1. C (space group Fd-3m), in uniaxial strain normal to (100), lateral lattice held: r²SCAN (remark: past the first instability in r2SCAN) dilatation at 33% applied strain in tension 33.0 %, dilatation at 36% applied strain in tension 36.0 %, dilatation at 39% applied strain in tension 39.0 %, dilatation at 42% applied strain in tension 42.0 %, dilatation at 45% applied strain in tension 45.0 %